First-principles data

TiNiAs in Pnma, r2SCAN structure, axes b < a < c by r2SCAN+SOC + Boltzmann transport with a constant mean free path (remark: the same calculation in r2SCAN missed its lab check; a component's sign depends on the scattering that is assumed) → ordinary Hall effect (OHE) coefficient in a weak a-axis magnetic field at 295 K (negative for electrons) 2.69 ×10⁻¹⁰ m³/C, ordinary Hall coefficient for B ∥ b and ωcτ ≪ 1 at 295 K (RH < 0 for electrons) 0.929 ×10⁻¹⁰ m³/C, low-field ordinary Hall coeff. (295 K, B ∥ c, n-type negative) 0.017 ×10⁻¹⁰ m³/C, direction-averaged ordinary low-field Hall coefficient RH at 295 K (negative for electrons) 1.21 ×10⁻¹⁰ m³/C
fluorite-type PtSn2, structure optimized with r2SCAN by LAK + Boltzmann transport with a constant mean free path (remark: the same calculation in r2SCAN missed its lab check; the mean Hall coefficient's sign depends on the scattering that is assumed) → low-field ordinary Hall constant at 295 K (positive if hole-like) -1.33 ×10⁻¹⁰ m³/C
Mg2Au in Pnma, r2SCAN structure, axes b < a < c by LAK + Boltzmann transport with a constant mean free path (remark: the same calculation in r2SCAN missed its lab check; a component's sign depends on the scattering that is assumed) → ordinary Hall effect (OHE) coefficient in a weak a-axis magnetic field at 295 K (negative for electrons) 0.155 ×10⁻¹⁰ m³/C, ordinary Hall coefficient for B ∥ b and ωcτ ≪ 1 at 295 K (RH < 0 for electrons) -0.275 ×10⁻¹⁰ m³/C, low-field ordinary Hall coeff. (295 K, B ∥ c, n-type negative) 1.24 ×10⁻¹⁰ m³/C, direction-averaged ordinary low-field Hall coefficient RH at 295 K (negative for electrons) 0.374 ×10⁻¹⁰ m³/C
Sr5Sn3 in I4/mcm, r2SCAN structure by PBEsol + Boltzmann transport with a constant mean free path (remark: the same calculation in r2SCAN missed its lab check; the structure isn't fully relaxed; a component's sign depends on the scattering that is assumed) → ordinary Hall effect (OHE) coefficient in a weak a-axis magnetic field at 295 K (negative for electrons) 16.2 ×10⁻¹⁰ m³/C, low-field ordinary Hall coeff. (295 K, B ∥ c, n-type negative) -7.93 ×10⁻¹⁰ m³/C, direction-averaged ordinary low-field Hall coefficient RH at 295 K (negative for electrons) 8.19 ×10⁻¹⁰ m³/C
BaAl2 in #227, structure optimized with r2SCAN by r2SCAN + Boltzmann transport with a constant mean free path (remark: this method missed its lab check; the mean Hall coefficient's sign depends on the scattering that is assumed) → low-field ordinary Hall constant at 295 K (positive if hole-like) 4.09 ×10⁻¹⁰ m³/C
Heusler Ni2VAl, structure optimized with r2SCAN by r2SCAN + Boltzmann transport with a constant relaxation time (remark: this method missed its lab check on Hall coefficients for a constant mean free path; the lattice has imaginary phonons at 295 K in one or more functionals) → low-field ordinary Hall constant at 295 K (positive if hole-like) 1.05 ×10⁻¹⁰ m³/C
Pd5TlP in #123, structure optimized with r2SCAN by PBEsol + Boltzmann transport with a constant relaxation time (remark: the same calculation in r2SCAN missed its lab check on Hall coefficients for a constant mean free path; the mean Hall coefficient's sign depends on the scattering that is assumed) → ordinary Hall effect (OHE) coefficient in a weak a-axis magnetic field at 295 K (negative for electrons) 1.97 ×10⁻¹⁰ m³/C, low-field ordinary Hall coeff. (295 K, B ∥ c, n-type negative) 3.74 ×10⁻¹⁰ m³/C, direction-averaged ordinary low-field Hall coefficient RH at 295 K (negative for electrons) 2.56 ×10⁻¹⁰ m³/C
CsCl-type RhIn in Pm-3m, r2SCAN structure by PBEsol + Boltzmann transport with a constant mean free path (remark: the same calculation in r2SCAN missed its lab check; the lattice has imaginary phonons at 295 K in one or more functionals; the mean Hall coefficient's sign depends on the scattering that is assumed) → low-field ordinary Hall constant at 295 K (positive if hole-like) -1.75 ×10⁻¹⁰ m³/C
YRe4Si2 in #136, structure optimized with r2SCAN by r2SCAN+SOC + Boltzmann transport with a constant relaxation time (remark: the same calculation in r2SCAN missed its lab check on Hall coefficients for a constant mean free path; so anisotropic that a polycrystal's value can lie far from the mean) → ordinary Hall effect (OHE) coefficient in a weak a-axis magnetic field at 295 K (negative for electrons) 1.32 ×10⁻¹⁰ m³/C, low-field ordinary Hall coeff. (295 K, B ∥ c, n-type negative) -0.871 ×10⁻¹⁰ m³/C, direction-averaged ordinary low-field Hall coefficient RH at 295 K (negative for electrons) 0.593 ×10⁻¹⁰ m³/C
Ca6Ag16N in #229, structure optimized with r2SCAN by HSE06 + Boltzmann transport with a constant relaxation time (remark: the same calculation in r2SCAN missed its lab check on Hall coefficients for a constant mean free path; the mean Hall coefficient's sign depends on the scattering that is assumed) → low-field ordinary Hall constant at 295 K (positive if hole-like) 1.20 ×10⁻¹⁰ m³/C
CsCl-type LuZn, structure optimized with r2SCAN by PBEsol + Boltzmann transport with a constant mean free path (remark: the same calculation in r2SCAN missed its lab check; the mean Hall coefficient's sign depends on the scattering that is assumed) → low-field ordinary Hall constant at 295 K (positive if hole-like) 0.816 ×10⁻¹⁰ m³/C
HfCo6Ge6 in P6/mmm, r2SCAN structure by r2SCAN+SOC + Boltzmann transport with a constant mean free path (remark: the same calculation in r2SCAN missed its lab check; so anisotropic that a polycrystal's value can lie far from the mean) → ordinary Hall effect (OHE) coefficient in a weak a-axis magnetic field at 295 K (negative for electrons) 0.471 ×10⁻¹⁰ m³/C, low-field ordinary Hall coeff. (295 K, B ∥ c, n-type negative) 5.07 ×10⁻¹⁰ m³/C, direction-averaged ordinary low-field Hall coefficient RH at 295 K (negative for electrons) 2.00 ×10⁻¹⁰ m³/C